amorphous SiO2 with a surface OH density of 4.1 nm⁻², band of the O-H stretch of weakly hydrogen-bonded OH bonded to Si (2 modes per cell) at the reacting site before the step O-H* + O-HfBr3* → (O)2HfBr2* + HBr (earlier: HfBr4 binds at O-H and loses Br as HBr), slab model with a cell area of 1.5 nm² | DFT-PBEsol (remark: not checked against measurements; one small patch, and a learned potential made the glass) | infrared band strength per cell for out-of-plane polarisation 350 km/mol